crystal & symmetry & method & result \\
\hline
Ta4Nb3W & Pmna, #53 & r²SCAN & plasma frequency 7.64 eV; rms Fermi velocity 5.82 ×10⁵ m/s; resistivity times mean free path 5.16 ×10⁻¹⁶ Ω m²; lowest plasma frequency 7.62 eV; highest plasma frequency 7.67 eV; resistivity times mean free path along best axis 5.13 ×10⁻¹⁶ Ω m² \\
potassium hexafluoroplatinate(V) (KPtF6) & R-3, #148 & r²SCAN & net magnetic moment 0.12 μB per atom \\